formula, space group, theory, per-atom electron population of the occupied N(2p) states, occupied N 2p band center relative to the Fermi level [eV]
La6C2N, C2/m, r²SCAN+rVV10, 3.8, -3.34